Simulation summary

According to TASK on r2SCAN geometries, heavily N-doped diamond (Fd-3m, doping concentration 1.4 × 10²¹ cm⁻³, 0.781% of C lattice sites) (neutral dopant in a 3m configuration, repeated periodically, cell clamped at the dopant-free r2SCAN lattice, SO coupling ignored) (remark: not checked against measurements) has a conduction-band velocity normalised to the undoped value, after correction for supercell folding, at the energy to which one electron per dopant would fill the band of 0.99, an unfolded conduction-band spectral weight at the Fermi level expected for one electron per dopant of 79 %, a N contribution to the conduction band at the energy reached by filling it with one electron per dopant of 2.7 % and a replaced-atom character of the undoped conduction band at the energy corresponding to a filling of one electron per dopant of 0.8 %.
At the r2SCAN on r2SCAN+rVV10 geometries level, Ta-substituted 2H-MoS$_{2}$ (P63/mmc, 4.17% of Mo replaced, N_Ta = 7.7×10²⁰ cm⁻³) (layered bulk, periodic dopants (q = 0), undoped r2SCAN+rVV10 cell, w/o SOC) (remark: not checked against measurements) shows a band velocity at E$_{F}$ normalised to the undoped value after correction for band folding by the dopant array of 0.96, an unfolded-band spectral weight at k$_{F}$ of 87 %, a proportion of the band's wavefunction weight on Ta sites at E = E$_{F}$ of 4.8 % and a contribution of the replaced host atom to the band at the Fermi surface before doping of 2.9 %.
At the HSE06 on r2SCAN geometries level, Sn-substituted InP (F-43m, 3.7% Sn occupancy on the In site, 7.3×10²⁰ cm⁻³) (periodic impurity array (q = 0), undoped r2SCAN+rVV10 latt. params., w/o SOC) (remark: not checked against measurements) shows a band velocity at E$_{F}$ normalised to the undoped value after correction for band folding by the dopant array of 1, an unfolded-band spectral weight at k$_{F}$ of 91 %, a proportion of the band's wavefunction weight on Sn sites at E = E$_{F}$ of 10 % and a contribution of the replaced host atom to the band at the Fermi surface before doping of 2.2 %.
According to r2SCAN, 4H-SiC (P63mc) with In on 2.08% of the C sites (1.0×10²¹ cm⁻³) (periodic array of neutral dopants, site beside 4 Si (hexagonal), at the undoped r2SCAN lattice, site symmetry 3m, no spin-orbit coupling) (remark: not checked against measurements; another form is close in energy, and other methods may prefer it) has a band velocity relative to the undoped band's (corrected for the array's band folding, valence band, at the level that one hole per dopant would reach) of 0.82, a spectral weight retained by the unfolded valence band at the level one hole per dopant would reach of 77 %, a share of the band on In (valence band, at the level that one hole per dopant would reach) of 0.8 % and a share of the band on the replaced atom before doping (valence band, at the level that one hole per dopant would reach) of 1.6 %.
At the r2SCAN level, Be-substituted InP (F-43m, 1.56% Be occupancy on the In site, 3.1×10²⁰ cm⁻³) (periodic impurity array (q = 0), undoped r2SCAN+rVV10 latt. params., w/o SOC) (remark: not checked against measurements) shows a band velocity at E$_{F}$ normalised to the undoped value after correction for band folding by the dopant array of 0.98, an unfolded-band spectral weight at k$_{F}$ of 98 %, a proportion of the band's wavefunction weight on Be sites at E = E$_{F}$ of 0.2 % and a contribution of the replaced host atom to the band at the Fermi surface before doping of 0.4 %.
According to HSE06 on r2SCAN geometries, chlorine-doped In$_{2}$O$_{3}$ (Ia-3) containing 9.5×10²⁰ cm⁻³ of substitutional Cl_O (2.08% of that sublattice) (periodic dopants in the neutral charge state, lattice vectors of the r2SCAN-relaxed undoped host, spin-orbit effects omitted) (remark: not checked against measurements) has a band velocity at E$_{F}$ normalised to the undoped value after correction for band folding by the dopant array of 1.01, an unfolded-band spectral weight at k$_{F}$ of 98 %, a proportion of the band's wavefunction weight on Cl sites at E = E$_{F}$ of 1.0 % and a contribution of the replaced host atom to the band at the Fermi surface before doping of 1.0 %.
According to HSE06 on r2SCAN geometries, ZnO (P63mc) with Sr on 2.78% of the Zn sites (1.2×10²¹ cm⁻³) (periodic array of neutral dopants, at the undoped r2SCAN lattice, no spin-orbit coupling) (remark: not checked against measurements) has a conduction-band velocity normalised to the undoped value, after correction for supercell folding, at the energy to which one electron per dopant would fill the band of 1, an unfolded conduction-band spectral weight at the Fermi level expected for one electron per dopant of 95 %, a Sr contribution to the conduction band at the energy reached by filling it with one electron per dopant of 0.5 % and a replaced-atom character of the undoped conduction band at the energy corresponding to a filling of one electron per dopant of 1.3 %.
According to LAK on r2SCAN+rVV10 geometries, 2H-WS2 (P63/mmc) with As on 1% of the S sites (3.7×10²⁰ cm⁻³) (bulk layered crystal, periodic array of neutral dopants, at the undoped r2SCAN+rVV10 lattice, no spin-orbit coupling) (remark: not checked against measurements) has a band velocity at E$_{F}$ normalised to the undoped value after correction for band folding by the dopant array of 0.98, an unfolded-band spectral weight at k$_{F}$ of 91 %, a proportion of the band's wavefunction weight on As sites at E = E$_{F}$ of 1.9 % and a contribution of the replaced host atom to the band at the Fermi surface before doping of 0.3 %.
According to LAK on r2SCAN geometries, Zr-doped InGaZnO$_{4}$ (R3m, 6.25% of Ga sites, 7.7×10²⁰ cm⁻³) (crystalline, Ga and Zn in distinct layers, ordered neutral dopants, lattice constants fixed at pristine r2SCAN values, SOC neglected) (remark: not checked against measurements) has a band velocity at E$_{F}$ normalised to the undoped value after correction for band folding by the dopant array of 0.98, an unfolded-band spectral weight at k$_{F}$ of 98 %, a proportion of the band's wavefunction weight on Zr sites at E = E$_{F}$ of 0.5 % and a contribution of the replaced host atom to the band at the Fermi surface before doping of 1.0 %.
At the HSE06 on r2SCAN geometries level, 3C-SiC (F-43m) containing 3.0×10²¹ cm⁻³ of substitutional Sb_C (6.25% of the C sublattice) (periodic dopants in the neutral charge state, lattice vectors of the r2SCAN-relaxed undoped host, spin-orbit effects omitted) (remark: not checked against measurements) shows a band velocity at E$_{F}$ normalised to the undoped value after correction for band folding by the dopant array of 1.07, an unfolded-band spectral weight at k$_{F}$ of 71 %, a proportion of the band's wavefunction weight on Sb sites at E = E$_{F}$ of 9.8 % and a contribution of the replaced host atom to the band at the Fermi surface before doping of 1.5 %.
At the LAK on r2SCAN geometries level, thallium-doped In$_{2}$O$_{3}$ (Ia-3) containing 9.5×10²⁰ cm⁻³ of substitutional Tl_In (3.12% of that sublattice) (dopants: neutral and periodic, site neighbors: 6 O, lattice: undoped r2SCAN, site symmetry: 2, SOC: off) (remark: not checked against measurements; another form is close in energy, and other methods may prefer it) shows a conduction-band velocity normalised to the undoped value, after correction for supercell folding, at the energy to which one electron per dopant would fill the band of 0.98, an unfolded conduction-band spectral weight at the Fermi level expected for one electron per dopant of 94 %, a Tl contribution to the conduction band at the energy reached by filling it with one electron per dopant of 7.0 % and a replaced-atom character of the undoped conduction band at the energy corresponding to a filling of one electron per dopant of 1.7 %.
At the LAK on r2SCAN geometries level, ZnO (hexagonal, P63mc) with 2.78% Sb occupancy on the Zn site (1.2×10²¹ cm⁻³) (neutral dopant in a 3m configuration, repeated periodically, cell clamped at the dopant-free r2SCAN lattice, SO coupling ignored) (remark: not checked against measurements; another form is close in energy, and other methods may prefer it) shows a band velocity at E$_{F}$ normalised to the undoped value after correction for band folding by the dopant array of 0.87, an unfolded-band spectral weight at k$_{F}$ of 76 %, a proportion of the band's wavefunction weight on Sb sites at E = E$_{F}$ of 6.3 % and a contribution of the replaced host atom to the band at the Fermi surface before doping of 1.2 %.
According to r2SCAN, substitutional Ge_(1−x)As_x (Fd-3m, x = 3.12%, [As] = 1.4×10²¹ cm⁻³) (periodic dopants in charge state q = 0, undoped lattice parameters from r2SCAN, w/o SOC, CB edge taken as E$_{c}$(L)) (remark: not checked against measurements) has a band velocity at E$_{F}$ normalised to the undoped value after correction for band folding by the dopant array of 0.99, an unfolded-band spectral weight at k$_{F}$ of 86 %, a proportion of the band's wavefunction weight on As sites at E = E$_{F}$ of 7.4 % and a contribution of the replaced host atom to the band at the Fermi surface before doping of 3.1 %.
At the TASK on r2SCAN geometries level, ZnO (hexagonal, P63mc) with 6.25% Sr occupancy on the Zn site (2.6×10²¹ cm⁻³) (periodic dopants in the neutral charge state, lattice vectors of the r2SCAN-relaxed undoped host, spin-orbit effects omitted) (remark: not checked against measurements) shows a conduction-band velocity normalised to the undoped value, after correction for supercell folding, at the energy to which one electron per dopant would fill the band of 1.02, an unfolded conduction-band spectral weight at the Fermi level expected for one electron per dopant of 87 %, a Sr contribution to the conduction band at the energy reached by filling it with one electron per dopant of 1.0 % and a replaced-atom character of the undoped conduction band at the energy corresponding to a filling of one electron per dopant of 2.7 %.
According to LAK on r2SCAN geometries, 4H-SiC (P63mc) with Ge on 6.25% of the C sites (3.0×10²¹ cm⁻³) (periodic array of neutral dopants, site beside 4 Si (hexagonal), at the undoped r2SCAN lattice, site symmetry 3m, no spin-orbit coupling) (remark: not checked against measurements; another form is close in energy, and other methods may prefer it) has a conduction-band velocity normalised to the undoped value, after correction for supercell folding, at the energy to which one electron per dopant would fill the band of 0.97, an unfolded conduction-band spectral weight at the Fermi level expected for one electron per dopant of 77 %, a Ge contribution to the conduction band at the energy reached by filling it with one electron per dopant of 5.3 % and a replaced-atom character of the undoped conduction band at the energy corresponding to a filling of one electron per dopant of 1.4 %.
At the TASK on r2SCAN geometries level, C-substituted InAs (F-43m, 3.12% C occupancy on the As site, 5.6×10²⁰ cm⁻³) (periodic impurity array (q = 0), undoped r2SCAN+rVV10 latt. params., w/o SOC) (remark: not checked against measurements) shows a band velocity at E$_{F}$ normalised to the undoped value after correction for band folding by the dopant array of 0.97, an unfolded-band spectral weight at k$_{F}$ of 97 %, a proportion of the band's wavefunction weight on C sites at E = E$_{F}$ of 1.8 % and a contribution of the replaced host atom to the band at the Fermi surface before doping of 2.3 %.